DFT results

Crystal; Space group; System; Theory; Remark; Result
rutile SnO2; P42/mnm; Nb on Sn's site next to Zn on Sn's site, charge +1, spin 1, about C1 symmetry, nucleus: Sn with 6 O at 2.02 to 2.20 Å, 4.93 Å from the atom with the most spin; HSE06; -; "spin density integrated over the atom's Voronoi cell -0.007 electrons; integrated s spin density inside the atomic PAW sphere -0.003 electrons; spin-up minus spin-down p occupation in the atom's PAW sphere -0.007 electrons; d-orbital spin population in the atom's PAW sphere -0.002 electrons; f-orbital spin population in the atom's PAW sphere 0.001 electrons"
CoSi2(111) (Si-terminated)/WC-type TaN(0001) (Ta-terminated) CSL interface with Ag in place of Co; -; on the most open Co position, 1 solute per 0.86 nm², 7:12 surface-cell ratio, 10.9° in-plane rotation, TaN under -2.2% and -2.2% strain; r2SCAN; "not checked against measurements; an idealized interface, with no sites tried inside the TaN"; solute binding energy relative to a substitutional site in bulk CoSi2, negative if bound -0.54 eV
Ge-doped rocksalt Zn0.67Mg0.33O with Ge on 4.17% of cation sites and charge-compensating cation vacancies on 4.17%; -; zero stress, one Zn28Mg16Ge2O48 special quasirandom structure (SQS); PBEsol; the same calculation in HSE06 missed its lab check; computed bandgap (counting any defect levels) 1.68 eV
amino-functionalized (001) facet of monoclinic-phase HfO2, carrying 3.8 NH2 bridges and 3.8 OH bridges per nm²; -; B atom (bonded to 3 Cl, and to O of the surface) of intact adsorbed BCl3, θ = 0.95 nm⁻²; r2SCAN on r2SCAN+rVV10 geometries; the surface is metastable, as it has a lower form; "B Bader charge (ground state) 2.12 e; B Bader charge (core-hole state, incl. hole charge) 1.02 e; Bader electrons gained by the adsorbate upon core-hole creation (overestimates the charge transfer) 0.47"
amorphous In-Ga-Zn oxide (In:Ga:Zn = 2:1:2); -; "Zn atom (bonded to 4 O; 3.84 Å from the defect) at an O vacancy (charge 0; the missing O was bonded to 3 In and 1 Zn; nearest metals In at 1.7 Å, Zn at 1.8 Å, In at 2.1 Å, In at 2.6 Å and Zn at 3.5 Å)"; r2SCAN; "such values missed their lab check; a learned potential made the glass"; "⁶⁷Zn quadrupole coupling C_Q (eQV_zz/h) -24.2 MHz; η_Q 0.55"
Hf(HCl)NCl3* → HfNCl3* + HCl* on Hf/N-terminated HfN(100); -; -; optB88-vdW//rev-vdW-DF2; "the same calculation in rev-vdW-DF2 missed its lab check; freeing the products takes more than this barrier; only an estimate, as no saddle converged; a reactant or product has no intact minimum"; activation energy from the adsorbed reactant 0.30 eV
amorphous La2Si2O7; -; reaction Si-O + HCl → Si-Cl + H-O of one molecule with one Si-O bond, at one 1.69 Å bond picked as typical, with the attacked Si bonded to 4 O, and the leaving O to 2 Si and 1 La at angles of 90° and 135° to the bond; transition-state theory on r2SCAN+rVV10; "not checked against measurements; a learned potential made the glass; other bonds change too; may be several orders of magnitude too high; the search is unsure in glasses with a metal; the highest of 3 saddles; leaves out any barrier to the bond's final parting; includes a lasting rearrangement of the glass; no tunnelling or back reaction"; log10 of the number of reactions per bond per second at 25 °C when equilibrated with the gas at 1 bar -50.5
amorphous InZnO_x (In/Zn = 2/1); -; "In atom (bonded to 5 O; 2.12 Å from the defect) at an O vacancy holding one H (charge +1; as H on metal; the missing O was bonded to 2 In and 2 Zn; nearest metals Zn at 1.8 Å, Zn at 2.0 Å, In at 2.1 Å, In at 3.0 Å and In at 3.7 Å)"; LAK on r2SCAN geometries; "such values missed their lab check, which had only other elements; a learned potential made the glass; includes a lasting rearrangement of the glass"; indium-115 quadrupolar coupling C_Q -203 MHz
beta-Ga2O3; -; Be_Ga-C_O pair, charge +1, at a 4-fold site of Ga, 4-fold site of Ga and a 3-fold site of O, C1 symmetry; HSE06 at r2SCAN's lattice; -; "carbon–oxygen bond distance in the defect center 1.265 Å; ⟨d(Be–O)⟩ over 2 O neighbors of the defect Be 1.530 Å"
α-Al2O3; -; Ge_Al-Zr_Al pair, charge +1, spin 1/2, about C3 symmetry, nucleus: O with 2 Al at 1.82 to 1.83 Å and 1 Zr at 2.08 Å, 2.34 Å from the atom with the most spin, mean of 3 alike; PBEsol on HSE06 geometries; "this charge is never the stable one; the sign means little, as η is near 1"; oxygen-17 quadrupole coupling constant (QCC) -2.33 MHz
surface reaction SiH3Cl* ⟶ SiH3* + Cl* over Si-terminated MnP-type RhSi (011) (b < a < c) bearing 12.6 Si per nm² of precoverage; -; surface cell area 1.58 nm²; rev-vdW-DF2; the search may have missed a lower arrangement of the layer; "silicon-chlorine distance in the activated complex (bond being broken) 2.32 Å; TS imaginary mode frequency with a frozen slab (absolute value) 150 cm^-1; Q_ads^TS (Bader, net) -0.17 e; zero-point energy contribution to the forward activation barrier -0.02 eV"
In2O3 in the amorphous phase; -; "O atom (bonded to 4 In; 3.83 Å from the defect) at interstitial H (charge +1; as a hydroxyl; nearest metals In at 2.5 Å, In at 2.6 Å, In at 2.6 Å, In at 3.0 Å and In at 3.4 Å)"; LAK on r2SCAN geometries; "such values missed their lab check; a learned potential made the glass; the sign means little, as η is near 1"; ¹⁷O NMR quadrupolar coupling parameter C_Q 2.32 MHz
interstitial C near the interface of Si4O5N2 on Si(001); -; 0.7 Å into the Si from interface 2, bonded to 1 H + 3 Si at charge +2, bonded to 3 Si at charge -2; r2SCAN; "one site in one model; shallow levels aren't counted; the defect moves or rebonds away from this site"; "energetically favored charge state with E_F at the VBM of silicon 1 e; defect charge state with the Fermi level at the Si conduction band edge 0.00 e"
baddeleyite (ZrO2); -; Nb_Zr-Sr_Zr pair, charge -2, spin 1/2, about C1 symmetry, nucleus: Nb with 7 O at 1.94 to 2.29 Å, part of the defect and with the most spin; HSE06; "transition-metal guests' couplings missed their lab check; much of the isotropic part may be the PAW potential's error; the PAW potential put a test molecule's isotropic part far off; the orbital term is left out, and may be large"; isotropic hyperfine parameter a(⁹³Nb) -257 MHz
one Si atom on free-standing monolayer h-BN with a single-ring six-atom nanopore; -; at the point of landing; HSE06-D3(BJ) on r2SCAN+rVV10 geometries; -; computed E_LUMO − E_HOMO at Γ (66 sheet atoms per periodic cell) 2.27 eV
2H-MoS2; P63/mmc; N on S's site next to W on Mo's site, 2H polytype, at the measured lattice, charge -1, atom: Mo with 1 N at 2.03 Å and 5 S at 2.41 to 2.42 Å, 2.0 Å from the defect; PBEsol ΔSCF on r2SCAN geometries; such values missed their lab check, which had only other elements; Mo 3d core-level binding energy shift from the defect-free crystal -0.38 eV